Simulation summary

Within DFT-r2SCAN, rhombohedral Sc17SnB36 (R-3m) is found to have a D_calc of 3.88 g/cm3, a decomposition energy ΔEd (compound minus competing phases) of 37 meV per atom, a cohesion energy of 6.27 eV per atom and a N(EF) of 0.26 per eV per atom.

Within DFT-r2SCAN, orthorhombic Y2Pt3In5 (Cmc2_1) is found to have a D_calc of 10.32 g/cm3, a decomposition energy ΔEd (compound minus competing phases) of 17 meV per atom, a cohesion energy of 4.59 eV per atom and a N(EF) of 0.49 per eV per atom.

orthorhombic In24V7AsO56 (Fmm2) was studied in DFT-r2SCAN, where its D_calc equals 6.46 g/cm3, its decomposition energy ΔEd (compound minus competing phases) equals 60 meV per atom and its cohesion energy equals 4.85 eV per atom.

Within DFT-r2SCAN, alpha-silver antimony sulfide (C2/c) is found to have a D_calc of 5.02 g/cm3, a decomposition energy ΔEd (compound minus competing phases) of -10 meV per atom and a cohesion energy of 3.09 eV per atom. In experiments on it, the density is 5.29 g/cm³ (miargyrite, X-ray density from unit cell).

tetragonal K2ZnGeTe4 (I-42m) was studied in r2SCAN+rVV10, where its D_calc equals 4.79 g/cm3, its decomposition energy ΔEd (compound minus competing phases) equals -14 meV per atom and its cohesion energy equals 2.90 eV per atom.

Within DFT-r2SCAN, monoclinic Ta2NiP (P2_1/m) is found to have a D_calc of 13.18 g/cm3, a decomposition energy ΔEd (compound minus competing phases) of -1 meV per atom, a cohesion energy of 6.71 eV per atom and a N(EF) of 0.43 per eV per atom.

Within DFT-r2SCAN, triclinic Rb8Li8Mg7CrO16 (P1) is found to have a D_calc of 3.61 g/cm3, a decomposition energy ΔEd (compound minus competing phases) of 87 meV per atom and a cohesion energy of 4.03 eV per atom.

Within B3LYP, rhombohedral Cu8Al7NbO16 (R-3m) is found to have a D_calc of 5.07 g/cm3 and a decomposition energy ΔEd (compound minus competing phases) of 131 meV per atom.

orthorhombic Si2Te (Pmmn) was studied in DFT-r2SCAN, where its D_calc equals 3.89 g/cm3, its decomposition energy ΔEd (compound minus competing phases) equals 144 meV per atom, its cohesion energy equals 3.80 eV per atom and its N(EF) equals 0.12 per eV per atom.

monoclinic Na2MnGeO4 (Pc) was studied in r2SCAN+U, where its D_calc equals 3.56 g/cm3 and its decomposition energy ΔEd (compound minus competing phases) equals -16 meV per atom.

monoclinic Ga5As3Te3 (Pc) was studied in r2SCAN+rVV10, where its D_calc equals 5.51 g/cm3, its decomposition energy ΔEd (compound minus competing phases) equals 13 meV per atom and its cohesion energy equals 3.28 eV per atom.

tetragonal LiNb8O10 (I4_1/amd) was studied in DFT-r2SCAN, where its D_calc equals 6.43 g/cm3, its decomposition energy ΔEd (compound minus competing phases) equals 99 meV per atom, its cohesion energy equals 6.58 eV per atom and its N(EF) equals 0.40 per eV per atom.

triclinic silver(II) triflate (P-1) was studied in r2SCAN+rVV10, where its D_calc equals 3.02 g/cm3, its decomposition energy ΔEd (compound minus competing phases) equals 174 meV per atom and its cohesion energy equals 4.16 eV per atom.

Within revTPSS, orthorhombic Ta3AlC (Cmcm) is found to have a D_calc of 13.22 g/cm3 and a N(EF) of 0.38 per eV per atom.

trigonal HfTa3C2 (P-3m1) was studied in DFT-r2SCAN, where its D_calc equals 14.37 g/cm3, its decomposition energy ΔEd (compound minus competing phases) equals 36 meV per atom, its cohesion energy equals 8.25 eV per atom and its N(EF) equals 0.37 per eV per atom.

Within r2SCANh, Ca8TiGe7O24 (P-1) (no spin) is found to have a D_calc of 5.05 g/cm3.